Relaxed structures from a DFT study of these cases:
- an As vacancy with added 2 H near the interface of Al2O3 on cation-terminated In0.5Ga0.5As(001)
- an As vacancy near the interface of Al2O3 on cation-terminated In0.5Ga0.5As(001)

They can include metastable forms and reference structures, such as a clean host or a free molecule. Learned potentials proposed many of the starting structures, and made any amorphous part.

A periodic cell (Al58As47Ga28H4In28O98, charge -1), relaxed in r2SCAN:
263
Lattice="11.849 0 0 0 11.7451 0 0.4268 0.5867 31.418" pbc="T T T"
In 6.534 5.644 0.022
In 0.484 0.121 0.065
Ga 9.107 3.149 0.101
O 7.881 10.595 0.135
Ga 2.677 3.34 0.257
In 11.45 6.608 0.277
In 6.147 0.077 0.461
Ga 2.922 9.186 0.848
Ga 8.989 9.283 0.855
As 4.387 4.78 1.52
As 7.653 1.839 1.654
As 10.257 4.733 1.663
As 7.531 7.493 1.746
As 1.68 1.699 1.83
As 1.553 7.501 1.83
As 10.553 10.807 1.879
As 4.421 10.659 2
In 0.05 3.252 3.138
In 5.928 3.303 3.082
Ga 9.027 0.399 3.226
Ga 3.107 6.126 3.199
Ga 8.884 6.108 3.249
In 6.001 9 3.291
In 0.088 9.151 3.323
Ga 3.009 0.383 3.4
As 1.68 4.695 4.633
As 7.631 10.589 4.621
As 4.459 1.843 4.716
As 10.3 1.879 4.719
As 7.515 4.673 4.695
As 4.329 7.639 4.738
As 10.293 7.616 4.67
As 1.681 10.592 4.797
In 6.035 0.297 6.146
In 0.087 6.187 6.138
Ga 8.955 9.126 6.131
In 11.885 0.359 6.179
Ga 3.033 3.279 6.151
Ga 8.912 3.275 6.197
In 5.97 6.182 6.184
Ga 3.019 9.133 6.246
As 1.657 1.839 7.612
As 4.364 4.727 7.643
As 10.307 4.744 7.618
As 7.574 7.69 7.607
As 4.403 10.625 7.642
As 10.29 10.601 7.613
As 7.57 1.792 7.658
As 1.629 7.669 7.665
Ga 8.949 0.324 9.109
Ga 3.019 0.379 9.08
In 5.961 3.27 9.135
In 11.897 3.28 9.117
Ga 3.001 6.188 9.109
Ga 8.942 6.222 9.078
In 5.977 9.136 9.113
In 11.876 9.166 9.131
As 4.371 7.647 10.547
As 1.6 10.728 10.532
As 4.353 1.816 10.603
As 10.309 1.798 10.575
As 1.635 4.751 10.589
As 7.567 4.78 10.554
As 10.306 7.643 10.574
As 7.566 10.616 10.561
Ga 2.958 9.184 11.876
Ga 8.953 3.315 12.005
Ga 8.912 9.112 12
In 6.01 0.375 12.054
Ga 2.961 3.275 12.087
In 5.957 6.204 12.09
In 11.903 6.2 12.111
In 11.929 0.444 12.157
As 4.329 10.587 13.344
As 1.648 7.819 13.425
As 10.258 10.599 13.429
As 7.594 1.897 13.494
As 4.336 4.729 13.547
As 7.574 7.679 13.526
As 10.331 4.668 13.555
As 1.565 2.004 13.701
Ga 2.983 0.297 14.789
Ga 8.961 0.356 14.886
Ga 3.021 6.348 14.882
In 5.95 9.242 14.884
In 5.926 3.25 15.048
Ga 8.985 6.169 14.978
In 11.712 9.074 14.964
In 11.791 3.476 15.492
As 1.618 10.572 16.221
As 4.525 1.416 16.321
As 4.554 7.616 16.339
As 7.475 10.79 16.299
As 7.69 4.547 16.506
As 10.377 1.493 16.555
As 10.394 7.443 16.568
In 1.204 5.836 16.708
H 2.687 4.244 17.273
Ga 8.787 9.092 17.425
Ga 2.883 8.909 17.505
Ga 3.195 2.809 17.72
In 6.429 6.43 17.753
Ga 8.897 2.773 18.001
O 1.526 7.633 18.017
In 0.508 12.07 18.035
In 6.12 0.343 18.287
O 7.441 8.121 18.368
O 1.681 2.009 18.611
O 7.861 1.486 18.96
O 4.51 3.183 19.012
H 9.674 3.69 19.011
O 3.12 9.879 18.986
O 8.796 10.129 19.085
H 11.79 4.477 19.229
O 3.509 5.886 19.469
O 4.394 0.633 19.625
Al 0.908 8.111 19.564
Al 7.308 9.252 19.734
O 5.882 10.266 19.714
O 0.76 4.495 19.751
Al 4.726 4.728 19.779
O 6.186 5.761 19.782
O 11.363 9.146 19.779
O 11.717 11.623 19.982
Al 1.25 2.765 20.121
Al 10.213 10.571 20.091
Al 4.141 10.689 20.098
Al 4.47 2.146 20.605
O 11.839 6.942 20.609
Al 8.061 1.424 20.765
O 11.521 2.425 20.818
O 2.243 8.174 20.794
Al 3.209 6.739 20.903
O 6.332 2.13 20.968
O 9.633 0.466 21.107
O 2.688 2.881 21.095
O 7.26 8.167 21.188
Al 0.542 5.465 21.26
Al 6.277 6.663 21.33
O 4.845 3.975 21.408
Al 10.952 8.338 21.411
O 8.617 3.058 21.519
O 9.586 9.579 21.468
Al 11.476 0.748 21.603
O 3.247 10.528 21.745
Al 10.345 3.218 21.945
Al 6.765 3.646 21.94
O 2.213 5.577 21.903
O 4.62 6.904 21.946
O 7.416 11.881 21.959
O 4.352 1.108 22.213
O 11.004 4.865 22.187
Al 2.179 9.164 22.288
O 1.306 0.885 22.362
Al 3.166 4.033 22.425
O 6.989 5.408 22.37
O 9.879 7.367 22.491
Al 8.48 8.55 22.525
O 0.368 9.041 22.494
Al 6.042 1.038 22.633
Al 9.041 11.444 22.801
Al 2.906 11.98 22.836
O 10.921 11.421 23.037
O 11.078 2.318 23.272
O 6.571 2.667 23.396
Al 10.321 5.98 23.459
O 2.885 8.053 23.533
O 1.67 3.719 23.587
O 4.213 4.739 23.692
O 8.585 9.944 23.708
Al 1.106 2.022 23.777
Al 3.857 6.545 23.76
Al 11.888 10.217 23.806
O 7.617 7.675 23.861
O 8.907 1.137 23.953
Al 7.322 5.968 24.047
O 1.871 10.34 24
O 8.998 5.152 24.239
O 2.835 1.244 24.355
O 11.794 6.322 24.404
O 6.235 12.172 24.402
Al 7.402 1.737 24.611
Al 1.234 5.074 24.712
O 5.307 6.796 24.723
Al 10.371 1.663 24.901
Al 2.451 8.953 25
Al 8.208 8.921 25.12
O 12.148 1.428 25.232
Al 5.083 4.645 25.238
O 2.67 5.929 25.226
O 11.077 9.545 25.218
O 6.844 4.781 25.263
O 6.394 9.532 25.411
O 9.516 7.557 25.554
Al 8.581 4.123 25.716
Al 11.444 7.752 25.674
O 10.284 3.345 25.787
Al 3.729 1.449 25.876
Al 5.434 8.141 25.881
Al 6.121 11.208 25.879
O 4.656 3.021 25.964
O 7.878 2.503 26.073
O 1.296 8.302 26.141
O 3.762 8.752 26.145
O 1.081 4.289 26.3
O 9.796 12.232 26.287
O 4.615 11.803 26.556
O 8.636 9.691 26.704
Al 10.334 10.492 26.687
Al 0.783 1.039 26.845
O 4.569 5.357 26.896
Al 2.659 5.106 27.006
O 11.19 6.565 27.039
O 2.436 1.489 27.126
Al 11.464 3.659 27.09
Al 9.423 6.645 27.058
O 6.619 7.458 27.069
O 12.14 11.163 27.056
O 6.989 12.043 27.225
O 8.772 5.034 27.255
Al 8.503 1.267 27.378
Al 2.634 8.108 27.538
Al 4.891 3.662 27.731
O 11.589 2.063 27.87
O 1.957 6.465 27.954
Al 7.666 8.829 28.037
Al 5.637 6.328 28.112
O 3.139 3.817 28.205
O 10.856 9.447 28.211
Al 12.153 6.212 28.445
O 4.204 7.579 28.352
O 6.093 9.7 28.436
Al 5.445 12.115 28.361
O 4.948 2.099 28.479
O 8.84 2.664 28.54
O 6.306 4.61 28.461
O 8.901 7.456 28.469
Al 0.394 10.415 28.619
Al 8.049 4.218 28.721
O 11.791 4.499 28.678
O 1.995 9.524 28.655
Al 3.113 1.962 28.761
O 9.263 12.051 28.84
O 3.74 11.906 29.148
Al 10.59 1.414 29.233
Al 5.21 8.562 29.414
Al 10.023 8.475 29.464
O 8.466 9.498 29.521
O 6.191 7.105 29.735
O 11.471 7.188 29.676
Al 3.047 10.471 29.745
O 11.782 11.774 29.714
Al 8.092 11.155 29.794
O 6.536 12.022 29.837
O 1.747 2.141 29.916
Al 0.664 3.545 30.024
O 8.345 4.76 30.43
O 10.916 2.688 30.567
O 4.192 9.372 30.571
H 4.138 3.273 30.701
O 1.508 4.676 31.059
O 10.475 8.813 31.185
O 2.145 10.777 31.222

A periodic cell (Al58As47Ga28H4In28O98, charge -1), relaxed in r2SCAN:
263
Lattice="11.849 0 0 0 11.7451 0 0.4268 0.5867 31.418" pbc="T T T"
In 6.523 5.645 0.026
In 0.476 0.128 0.07
Ga 9.097 3.151 0.104
O 7.872 10.598 0.144
Ga 2.673 3.329 0.259
In 11.437 6.607 0.278
In 6.135 0.072 0.477
Ga 2.908 9.178 0.851
Ga 8.977 9.281 0.861
As 4.393 4.75 1.527
As 7.658 1.824 1.664
As 10.26 4.719 1.667
As 1.69 1.678 1.835
As 1.553 7.477 1.83
As 7.536 7.474 1.754
As 10.557 10.785 1.886
As 4.422 10.63 2.011
In 0.051 3.223 3.137
In 5.932 3.274 3.097
Ga 9.031 0.37 3.232
Ga 3.107 6.089 3.2
Ga 8.886 6.08 3.257
In 6 8.966 3.299
In 0.085 9.12 3.329
Ga 3.01 0.346 3.41
As 1.694 4.641 4.639
As 7.645 10.542 4.625
As 4.47 1.795 4.727
As 10.316 1.837 4.724
As 7.529 4.633 4.707
As 4.34 7.587 4.741
As 10.303 7.572 4.684
As 1.69 10.545 4.808
In 0.098 6.125 6.14
Ga 8.96 9.073 6.146
In 6.047 0.238 6.151
In 11.893 0.309 6.188
Ga 3.041 3.215 6.168
Ga 8.93 3.224 6.203
In 5.976 6.13 6.197
Ga 3.029 9.068 6.248
As 1.675 1.76 7.638
As 10.335 4.674 7.631
As 7.585 7.627 7.626
As 4.43 10.541 7.641
As 10.307 10.54 7.623
As 7.6 1.722 7.656
As 4.38 4.659 7.654
As 1.653 7.588 7.667
Ga 3.042 0.266 9.086
Ga 8.97 0.257 9.125
In 5.984 3.188 9.126
In 11.919 3.208 9.145
Ga 3.013 6.103 9.129
Ga 8.965 6.149 9.081
In 5.984 9.059 9.146
In 11.889 9.075 9.12
As 7.601 4.684 10.543
As 1.649 10.572 10.537
As 4.39 1.71 10.579
As 10.339 1.712 10.605
As 1.661 4.669 10.627
As 4.387 7.547 10.579
As 10.327 7.565 10.576
As 7.594 10.54 10.58
Ga 8.972 3.236 12.029
Ga 2.959 9.027 11.963
Ga 8.946 9.034 12.015
In 6.029 0.29 12.065
In 11.973 0.287 12.118
Ga 3.034 3.163 12.069
In 6.007 6.101 12.085
In 11.918 6.138 12.136
As 4.363 10.469 13.349
As 10.341 10.469 13.447
As 7.609 1.812 13.512
As 4.402 4.611 13.525
As 7.615 7.575 13.522
As 1.66 1.808 13.625
As 10.327 4.624 13.566
As 1.645 7.673 13.553
Ga 3.007 11.867 14.817
Ga 9.039 12.02 14.825
H 1.586 4.864 14.91
Ga 2.835 5.938 14.942
In 5.906 9.039 14.876
Ga 9.027 6.139 15.04
In 5.987 3.227 15.078
In 11.722 8.941 15.089
In 11.981 3.373 15.238
As 7.59 10.584 16.139
As 4.66 1.259 16.29
As 4.411 7.431 16.293
As 1.582 10.553 16.311
As 10.368 1.558 16.448
As 7.689 4.563 16.549
As 10.42 7.325 16.712
H 0.69 4.157 16.811
Ga 2.899 8.892 17.525
Ga 8.812 8.988 17.463
In 6.383 6.468 17.744
In 1.9 5.515 17.829
In 0.352 0.41 18.005
Ga 8.944 2.822 17.981
O 1.549 7.693 18.147
In 6.474 11.933 18.069
Ga 3.458 1.878 18.185
O 7.33 8.193 18.395
O 1.659 1.99 18.634
O 7.918 1.494 18.933
O 3.398 9.832 18.949
O 4.426 3.227 19.031
H 9.712 3.672 19.023
O 8.773 10.163 19.069
O 3.467 5.932 19.485
O 4.083 0.789 19.637
Al 0.858 8.19 19.636
O 0.92 4.612 19.714
O 5.962 10.543 19.732
Al 4.703 4.75 19.791
O 6.132 5.809 19.778
O 11.3 9.196 19.807
Al 7.278 9.343 19.753
O 11.692 11.651 19.971
Al 1.242 2.932 20.075
Al 10.176 10.627 20.104
Al 4.156 10.81 20.101
Al 4.445 2.238 20.722
O 11.83 7.023 20.677
Al 8.055 1.454 20.75
O 11.542 2.481 20.8
O 2.237 8.266 20.809
O 6.321 2.157 20.947
Al 3.171 6.814 20.947
O 9.628 0.516 21.096
O 2.672 2.914 21.148
Al 0.532 5.48 21.166
O 7.202 8.247 21.195
Al 6.257 6.71 21.328
O 4.843 4.018 21.42
O 8.61 3.094 21.497
Al 10.915 8.398 21.45
O 9.535 9.646 21.49
Al 11.487 0.804 21.581
O 3.248 10.586 21.738
Al 10.352 3.264 21.907
Al 6.788 3.676 21.928
O 4.607 6.946 21.942
O 2.199 5.663 21.951
O 7.425 11.913 21.959
O 4.383 1.108 22.221
O 11 4.91 22.151
O 6.996 5.449 22.348
Al 2.169 9.236 22.311
O 1.295 0.906 22.377
Al 3.104 4.101 22.455
O 9.834 7.42 22.503
Al 8.437 8.605 22.542
O 0.35 9.11 22.506
Al 6.066 1.058 22.649
Al 9.042 11.476 22.802
Al 2.901 12.028 22.841
O 10.909 11.473 23.032
O 11.066 2.365 23.256
O 6.582 2.697 23.383
Al 10.329 6.011 23.42
O 2.877 8.11 23.542
O 1.637 3.769 23.607
O 4.19 4.779 23.699
O 8.56 9.988 23.731
Al 1.087 2.067 23.766
Al 3.812 6.58 23.777
Al 11.879 10.283 23.819
O 7.58 7.711 23.867
O 8.9 1.176 23.953
Al 7.355 5.992 24.024
O 1.869 10.391 24.007
O 9.012 5.185 24.224
O 2.839 1.305 24.346
O 6.243 0.463 24.41
O 11.769 6.372 24.404
Al 7.402 1.779 24.618
Al 1.201 5.124 24.721
O 5.258 6.824 24.747
Al 10.366 1.7 24.888
Al 2.438 9 25.014
Al 8.185 8.955 25.137
O 12.139 1.455 25.221
Al 5.081 4.715 25.238
O 6.848 4.827 25.246
O 2.642 5.974 25.233
O 11.062 9.59 25.219
O 6.374 9.564 25.424
O 9.488 7.601 25.567
Al 8.583 4.16 25.711
Al 11.423 7.794 25.672
O 10.279 3.376 25.784
Al 3.729 1.499 25.872
Al 5.413 8.172 25.895
Al 6.115 11.244 25.886
O 4.66 3.07 25.958
O 7.87 2.546 26.08
O 1.277 8.342 26.145
O 3.745 8.797 26.16
O 9.786 0.523 26.286
O 1.062 4.331 26.309
O 4.609 11.847 26.552
O 8.62 9.731 26.716
Al 10.319 10.529 26.692
Al 0.777 1.071 26.836
O 4.557 5.393 26.905
Al 2.646 5.139 27.008
O 11.175 6.6 27.037
O 2.429 1.523 27.119
Al 11.451 3.687 27.096
Al 9.409 6.678 27.061
O 6.608 7.49 27.076
O 12.131 11.197 27.057
O 6.981 12.079 27.233
O 8.766 5.064 27.254
Al 8.498 1.299 27.381
Al 2.623 8.14 27.545
Al 4.883 3.694 27.725
O 11.584 2.089 27.869
O 1.946 6.497 27.958
Al 7.659 8.858 28.046
Al 5.628 6.356 28.118
O 3.129 3.846 28.203
O 10.849 9.473 28.21
Al 12.141 6.238 28.438
O 4.196 7.609 28.354
Al 5.439 12.15 28.368
O 4.938 2.131 28.477
O 8.84 2.693 28.54
O 6.301 4.638 28.457
O 8.89 7.481 28.478
O 6.089 9.727 28.452
Al 0.388 10.44 28.615
Al 8.043 4.242 28.719
O 11.78 4.526 28.686
O 1.988 9.554 28.659
Al 3.103 1.991 28.759
O 9.256 12.077 28.843
Al 10.589 1.433 29.232
O 3.734 11.933 29.151
Al 5.204 8.585 29.421
Al 10.018 8.497 29.466
O 8.465 9.525 29.526
O 6.177 7.122 29.746
O 11.465 7.21 29.675
O 11.776 11.793 29.716
Al 3.042 10.497 29.751
Al 8.087 11.18 29.8
O 6.532 12.053 29.845
O 1.737 2.159 29.913
Al 0.656 3.563 30.028
O 8.336 4.768 30.435
O 10.91 2.701 30.569
O 4.184 9.392 30.575
H 4.127 3.263 30.695
O 1.506 4.677 31.075
O 10.465 8.816 31.191
O 2.14 10.786 31.231

A periodic cell (Al58As47Ga28H4In28O98, charge -1), relaxed in r2SCAN:
263
Lattice="11.849 0 0 0 11.7451 0 0.4268 0.5867 31.418" pbc="T T T"
In 6.522 5.639 0.022
In 0.464 0.137 0.05
Ga 9.097 3.153 0.102
O 7.868 10.6 0.126
Ga 2.658 3.343 0.257
In 11.44 6.599 0.271
In 6.134 0.074 0.459
Ga 2.9 9.191 0.845
Ga 8.971 9.282 0.846
As 4.373 4.768 1.533
As 7.641 1.832 1.66
As 10.245 4.73 1.671
As 1.663 1.694 1.83
As 1.539 7.496 1.832
As 7.518 7.488 1.751
As 10.538 10.799 1.881
As 4.41 10.65 2.004
In 11.879 3.236 3.147
In 5.911 3.284 3.095
Ga 9.009 0.381 3.235
Ga 3.086 6.112 3.211
Ga 8.866 6.097 3.257
In 5.981 8.984 3.299
In 0.063 9.135 3.328
Ga 2.989 0.367 3.402
As 7.612 10.567 4.64
As 4.439 1.817 4.731
As 10.284 1.857 4.735
As 1.661 4.669 4.653
As 7.501 4.655 4.707
As 10.274 7.596 4.689
As 4.314 7.62 4.754
As 1.663 10.572 4.804
In 6.006 0.263 6.168
In 11.865 0.329 6.194
Ga 3.011 3.241 6.174
Ga 8.892 3.25 6.213
In 5.949 6.154 6.2
In 11.906 6.151 6.158
Ga 8.929 9.096 6.156
Ga 2.996 9.108 6.26
As 1.639 1.789 7.647
As 7.549 7.653 7.641
As 10.273 10.567 7.635
As 7.55 1.761 7.674
As 4.347 4.691 7.662
As 10.279 4.71 7.653
As 1.612 7.631 7.676
As 4.38 10.586 7.676
Ga 2.992 0.321 9.134
Ga 8.924 0.286 9.126
In 11.874 3.235 9.142
Ga 2.978 6.147 9.126
Ga 8.907 6.181 9.124
In 11.849 9.11 9.146
In 5.941 3.232 9.157
In 5.94 9.085 9.155
As 4.33 1.789 10.635
As 10.286 1.751 10.601
As 1.611 4.716 10.609
As 7.519 4.742 10.61
As 4.342 7.578 10.597
As 10.289 7.596 10.611
As 1.591 10.618 10.583
As 7.547 10.571 10.579
Ga 8.922 3.267 12.032
Ga 2.92 9.056 11.978
Ga 8.884 9.065 12.028
In 5.989 0.332 12.064
In 11.883 0.33 12.15
Ga 2.958 3.274 12.115
In 5.89 6.137 12.187
In 11.891 6.152 12.152
As 4.319 10.519 13.347
As 7.573 1.846 13.512
As 10.23 10.525 13.477
As 1.572 1.893 13.636
As 10.286 4.648 13.581
As 7.563 7.62 13.557
As 1.596 7.698 13.583
As 4.234 4.708 13.69
Ga 2.975 11.965 14.787
Ga 8.938 0.307 14.91
In 5.961 9.215 14.892
In 5.908 3.207 15.057
Ga 8.985 6.163 15.071
In 11.638 8.971 15.052
Ga 2.871 6.258 15.195
In 11.718 3.199 15.275
As 1.552 10.562 16.196
As 4.598 1.271 16.28
As 7.476 10.745 16.325
As 4.537 7.664 16.399
H 0.501 4.367 16.482
As 7.651 4.524 16.517
As 10.345 1.416 16.596
As 10.385 7.387 16.711
H 2.823 3.986 17.174
Ga 2.883 9.027 17.528
Ga 8.799 9.074 17.461
Ga 3.304 2.578 17.736
In 1.822 5.64 17.681
In 6.444 6.46 17.739
Ga 8.89 2.778 18.003
O 1.575 7.751 18.128
In 0.556 12.041 18.086
In 6.158 12.054 18.307
O 7.426 8.14 18.401
O 1.726 1.976 18.599
O 7.857 1.479 18.959
O 4.549 3.204 18.992
H 9.631 3.683 19.022
O 2.997 10.054 18.999
O 8.767 10.165 19.118
O 3.465 5.908 19.386
O 0.93 4.634 19.532
O 4.417 0.686 19.615
Al 0.93 8.284 19.632
Al 7.282 9.284 19.748
O 5.825 10.262 19.711
Al 4.725 4.75 19.753
O 6.139 5.825 19.764
O 11.331 9.24 19.791
Al 1.259 2.944 19.988
O 11.712 11.681 20.007
Al 10.187 10.655 20.116
Al 4.107 10.757 20.112
Al 4.472 2.197 20.611
O 11.879 7.055 20.609
Al 8.067 1.467 20.762
O 11.575 2.521 20.761
O 2.302 8.259 20.811
Al 3.186 6.772 20.882
O 6.342 2.175 20.964
O 2.689 2.918 21.048
Al 0.543 5.481 21.035
O 9.644 0.539 21.108
O 7.25 8.21 21.203
Al 6.27 6.704 21.322
O 4.843 4.027 21.381
Al 10.944 8.404 21.418
O 8.626 3.108 21.495
O 9.577 9.661 21.507
Al 11.501 0.848 21.609
O 2.195 5.613 21.844
O 3.261 10.586 21.769
Al 10.37 3.281 21.867
Al 6.786 3.682 21.926
O 4.605 6.922 21.906
O 7.419 11.908 21.938
O 11.035 4.924 22.073
O 4.365 1.163 22.205
O 7.006 5.446 22.339
Al 2.195 9.222 22.323
O 1.32 0.921 22.374
Al 3.136 4.079 22.389
O 9.872 7.415 22.473
Al 8.472 8.598 22.537
O 0.376 9.105 22.483
Al 6.056 1.079 22.621
Al 9.05 11.468 22.793
Al 2.923 12.046 22.833
O 10.924 11.481 23.05
O 11.082 2.349 23.203
O 6.584 2.709 23.385
Al 10.37 5.998 23.374
O 2.891 8.092 23.544
O 1.669 3.762 23.571
O 4.199 4.774 23.665
O 8.568 9.984 23.727
Al 1.12 2.069 23.762
Al 3.836 6.572 23.753
Al 11.89 10.268 23.807
O 8.899 1.176 23.933
O 7.608 7.702 23.859
Al 7.399 5.984 24.003
O 1.871 10.367 24.018
O 9.05 5.173 24.188
O 6.235 0.464 24.389
O 2.848 1.294 24.352
O 11.79 6.356 24.384
Al 7.401 1.775 24.605
Al 1.228 5.109 24.693
O 5.271 6.817 24.731
Al 10.377 1.683 24.854
Al 2.445 8.981 25.016
Al 8.195 8.947 25.13
O 12.148 1.469 25.206
Al 5.098 4.72 25.211
O 6.874 4.83 25.226
O 2.662 5.96 25.218
O 11.071 9.57 25.206
O 6.38 9.557 25.413
O 9.498 7.59 25.562
Al 8.605 4.151 25.686
Al 11.433 7.776 25.66
O 10.292 3.364 25.752
Al 3.741 1.499 25.869
O 4.674 3.072 25.941
Al 5.422 8.162 25.882
Al 6.116 11.24 25.863
O 7.88 2.54 26.068
O 1.284 8.324 26.146
O 3.754 8.784 26.161
O 9.796 0.511 26.26
O 1.077 4.32 26.283
O 4.616 11.841 26.544
O 8.628 9.721 26.709
Al 10.328 10.517 26.676
Al 0.782 1.07 26.821
O 4.574 5.393 26.889
Al 2.659 5.135 26.988
O 11.186 6.586 27.026
O 12.137 11.194 27.041
O 2.435 1.523 27.11
Al 11.463 3.683 27.068
Al 9.421 6.668 27.054
O 6.613 7.487 27.072
O 8.786 5.048 27.237
O 6.986 12.072 27.21
Al 8.508 1.285 27.354
Al 2.629 8.133 27.545
Al 4.896 3.694 27.706
O 11.588 2.089 27.851
O 1.957 6.486 27.949
Al 7.665 8.848 28.039
Al 5.635 6.352 28.112
O 3.142 3.846 28.187
O 10.858 9.47 28.203
Al 5.443 12.149 28.349
O 6.318 4.631 28.443
Al 12.152 6.232 28.429
O 4.2 7.603 28.361
O 4.945 2.131 28.459
O 8.871 2.68 28.527
O 8.899 7.47 28.471
O 6.1 9.721 28.455
Al 0.391 10.446 28.605
Al 3.109 1.995 28.746
Al 8.06 4.231 28.703
O 11.787 4.519 28.664
O 1.991 9.556 28.653
O 9.256 12.065 28.817
O 3.74 11.936 29.142
Al 10.566 1.453 29.206
Al 5.208 8.581 29.422
Al 10.026 8.492 29.457
O 8.474 9.516 29.519
O 6.183 7.117 29.743
O 11.474 7.204 29.667
Al 3.045 10.501 29.743
O 11.768 11.805 29.7
Al 8.086 11.173 29.779
O 6.535 12.057 29.827
O 1.744 2.167 29.905
Al 0.654 3.565 30.013
O 8.339 4.759 30.423
O 10.908 2.707 30.56
O 4.184 9.395 30.572
H 4.123 3.285 30.698
O 1.492 4.689 31.063
O 10.464 8.809 31.187
O 2.137 10.798 31.22
